Within PET-MAD-S 1.6 (machine-learned potential), the (100) surface plane of Cd₂ZnSeTe₂ (No. 119) (thickness t = 11.0 Å) is found to have a surface formation energy of 0.33 J/m^2.
Within PBEsol+DMFT, the point defect Sn_Al (6-fold site) in La₃NiAl₅ (No. 189) (20% Sn substitution) is found to have a largest long-lived d-shell local moment in the paramagnetic state of 0.105 μB and a largest equal-time local magnetic moment of any d shell of 1.010 μB.